First-principles data

With r²SCAN, we obtain for Nb₅Sb₄ (space group I4/m, no. 87) a magnetic moment per atom of 0.00 μB per atom.
Calculations on CaHfSi₂O₇ (space group C2, no. 5) with r²SCAN yield a magnetic moment per atom of 0.00 μB per atom.
Calculations on Lu₂Se (space group P6₃/mmc, no. 194) with r²SCAN yield a magnetic moment per atom of 0.41 μB per atom.
Calculations on La₂ZnNiO₆ (space group R-3, no. 148) with r2SCAN+U yield a magnetic moment per atom of 0.00 μB per atom.